Computed values

Task: estimate the PBE+D3(BJ) result for a neutral Se interstitial in Zn6S5Se (P3m1) (36-atom cell).
Answer: calculated maximum gap around the Fermi energy 1.110 eV and calculated electronic gap between occupied and empty levels 1.110 eV

Q: What does PBE give for KNa2AsO4 (I-42m)?
A: The calculated maximum gap around the Fermi energy is 3.781 eV and the calculated electronic gap between occupied and empty levels is 3.781 eV.